Simulation summary

## Ba6SSe3Te2 [C2/m]
DFT-PBEsol results
volume per atom: 37.0 Å3/atom

## Ba3Ni4Ge16 [No. 139]
DFT-PBE results
volume per atom: 20.3 Å3/atom

## TiMo4Al [No. 12], uniaxial strain ∥ [001]: -1.5%
DFT-PBEsol results
volume per atom: 15.2 Å3/atom

## Rb2RuF6 [No. 164]
DFT (r2SCAN) results
volume per atom: 16.2 Å3/atom

## Ir3Zn2 [R-3m]
DFT-PBEsol results
volume per atom: 13.8 Å3/atom

## Sr4Hg5La [P4/mmm]
r2SCAN+rVV10 results
volume per atom: 30.1 Å3/atom

## titanium triselenide [No. 63]
DFT (LDA) results
volume per atom: 20.4 Å3/atom

## ordered AlZrTe0.5Se0.5 [No. 99]
PET-OMat-S (machine-learned potential) results
volume per atom: 22.2 Å3/atom